Computed values

a-Hf–Zr–O–N (33.9 at.% Hf, 2.9 at.% Zr, 42.3 at.% O and 20.9 at.% N) by r2SCAN with HSE06's shift (remark: a learned potential made the glass) -> calculated optical gap E_opt from Tauc extrapolation 3.47 eV, refractive index (633 nm) 2.362
amorphous Sb32As27Te27S14 by r2SCAN with HSE06's shift (remark: a learned potential made the glass; this method failed a lab check: Tauc gap, between like materials) -> calculated optical gap E_opt from Tauc extrapolation 0.609 eV
glassy 77.3HfO2–14.1Y2O3–8.6Al2O3 (mol%) by r2SCAN meta-GGA (remark: a learned potential made the glass) -> static relative permittivity 18.7
glassy As27Te59.9Se13.1 by a learned potential -> volumetric mass density 5.332 g/cm3, total atom concentration 30.01 atoms/nm³, average number of nearest neighbors per atom 2.456
glassy Si46B33H21 (2.183 g/cm3) by r2SCAN+rVV10 (remark: a learned potential made the glass) -> E 118 GPa, average number of nearest neighbors per atom 4.80, mean bond length 2.064 Å, E_form 0.168 eV atom⁻¹, pressure (−Tr(σ)/3) 2.2 GPa
glassy Sb12Te58Se30 by r2SCAN with HSE06's shift (remark: a learned potential made the glass) -> refractive index (1550 nm) 4.466
glassy 69.3TiO2–30.7Al2O3 (mol%) by r2SCAN+rVV10 (remark: a learned potential made the glass) -> volumetric mass density 3.644 g/cm3, E 139 GPa, mean cationic coordination number ⟨CN⟩ 5.19, mean bond length 1.892 Å, E_form -3.26 eV atom⁻¹
glassy Si0.7Zr0.16Mg0.14O0.429N0.954 by r2SCAN with HSE06's shift (remark: a learned potential made the glass) -> calculated optical gap E_opt from Tauc extrapolation 3.58 eV, refractive index (633 nm) 2.007
glassy Ge45In7Se30Te18 by r2SCAN meta-GGA (remark: a learned potential made the glass) -> static relative permittivity 25.0
glassy 77.5SnO2–12.4In2O3–10.1SiO2 (mol%) by r2SCAN with HSE06's shift (remark: a learned potential made the glass) -> refractive index (633 nm) 2.045
amorphous Si88Ba12 oxynitride with 55% N by r2SCAN with HSE06's shift (remark: a learned potential made the glass) -> calculated optical gap E_opt from Tauc extrapolation 4.73 eV, refractive index (633 nm) 1.812
amorphous Si82Al10Y8 oxide by r2SCAN+rVV10 (remark: a learned potential made the glass) -> volumetric mass density 2.525 g/cm3, E 72.3 GPa, mean cationic coordination number ⟨CN⟩ 4.17, mean bond length 1.719 Å, E_form -3.04 eV atom⁻¹
glassy 48.9SnO2-42.4ZnO-8.7In2O3 (mol%) by r2SCAN meta-GGA (remark: a learned potential made the glass) -> static relative permittivity 15.0
glassy Ga11Ge8Te58.3S22.7 by r2SCAN+D3 (remark: a learned potential made the glass) -> E_form -0.141 eV atom⁻¹
amorphous Hf59La22Al19 oxide by r2SCAN meta-GGA (remark: a learned potential made the glass) -> static relative permittivity 17.5
glassy 5.8Nb2O5–10.6ZrO2–83.6TeO2 (mol%) by r2SCAN+rVV10 (remark: a learned potential made the glass) -> volumetric mass density 5.383 g/cm3, E 53.1 GPa, mean cationic coordination number ⟨CN⟩ 4.44, mean bond length 1.981 Å, E_form -1.57 eV atom⁻¹
amorphous Ge37As22S25Te16 by r2SCAN with HSE06's shift (remark: a learned potential made the glass; this method failed a lab check: Tauc gap, between like materials) -> calculated optical gap E_opt from Tauc extrapolation 0.779 eV
glassy 44.4HfO2–32.1SiO2–14.2Nb2O5–9.3Y2O3 (mol%) by r2SCAN+rVV10 (remark: a learned potential made the glass) -> volumetric mass density 5.868 g/cm3, E 98.1 GPa, mean cationic coordination number ⟨CN⟩ 5.64, mean bond length 2.022 Å, E_form -3.33 eV atom⁻¹
glassy 42.1HfO2–40.9ZrO2–17Al2O3 (mol%) by r2SCAN with HSE06's shift (remark: a learned potential made the glass) -> calculated optical gap E_opt from Tauc extrapolation 5.37 eV, refractive index (633 nm) 2.010
glassy 61.4In2O3–14Al2O3–24.6WO3 (mol%) by r2SCAN meta-GGA (remark: a learned potential made the glass) -> static relative permittivity 15.8
glassy 52.7In2O3–39.7GeO2–7.6SnO2 (mol%) by r2SCAN+rVV10 (remark: a learned potential made the glass) -> volumetric mass density 6.163 g/cm3, E 98.6 GPa, mean cationic coordination number ⟨CN⟩ 5.34, mean bond length 2.074 Å, E_form -1.77 eV atom⁻¹
glassy 25.8Al2O3–48.5SnO2–15.2In2O3–10.6Ga2O3 (mol%) by r2SCAN meta-GGA (remark: a learned potential made the glass) -> static relative permittivity 11.7
amorphous Ge15S47Te38 by r2SCAN with HSE06's shift (remark: a learned potential made the glass) -> refractive index (1550 nm) 2.932
glassy 65.8SiO2–19.5Al2O3–14.8B2O3 (mol%) by r2SCAN meta-GGA (remark: a learned potential made the glass) -> static relative permittivity 4.41
glassy 42.9ZnO–27.1HfO2–13In2O3–16.9SiO2 (mol%) by r2SCAN+rVV10 (remark: a learned potential made the glass) -> volumetric mass density 6.483 g/cm3, E 104 GPa, mean cationic coordination number ⟨CN⟩ 5.02, mean bond length 2.026 Å, E_form -2.47 eV atom⁻¹
amorphous Ta91Te9 oxide by r2SCAN with HSE06's shift (remark: a learned potential made the glass) -> calculated optical gap E_opt from Tauc extrapolation 4.36 eV, refractive index (633 nm) 2.098
glassy Ge25Sb25Te50 by r2SCAN with HSE06's shift (remark: a learned potential made the glass; this method failed a lab check: Tauc gap, between like materials) -> calculated optical gap E_opt from Tauc extrapolation 0.481 eV
amorphous Al71Si16Ba8Sr5 oxide by r2SCAN with HSE06's shift (remark: a learned potential made the glass) -> calculated optical gap E_opt from Tauc extrapolation 5.75 eV, refractive index (633 nm) 1.642
non-crystalline Zr65Ti19Al16 by r2SCAN meta-GGA (remark: a learned potential made the glass) -> volumetric mass density 5.746 g/cm3, average number of nearest neighbors per atom 12.2, mean bond length 3.092 Å, E_form -0.0369 eV atom⁻¹
glassy C58Si42 (2.608 g/cm3) by r2SCAN meta-GGA (remark: a learned potential made the glass) -> static relative permittivity 11.7
glassy Ge20Ga12Se68 by a learned potential -> volumetric mass density 4.194 g/cm3, total atom concentration 32.98 atoms/nm³, average number of nearest neighbors per atom 2.714
glassy As7Se60S33 by r2SCAN meta-GGA (remark: a learned potential made the glass) -> static relative permittivity 6.72